PBEsol gives a freestanding sheet of WMoTeSe3 (remark: doubtful) an ionization potential of 5.06 eV. PBE predicts that a neutral missing Au atom in Ta5AuS (space group F-43m) (28-atom cell, chemical potentials of the pure elements) has a defect formation energy of 2.21 eV. MACE-MPA-0 (machine-learned potential) predicts that a neutral O vacancy in HfSnO4 (space group F-43m) (24-atom cell, from the pure elements) has a defect formation energy of 4.23 eV. PBEsol predicts that Ge substituting for Al in NiAl2 (space group I4/mmm) (1 in 18) has a substitution energy of 0.72 eV.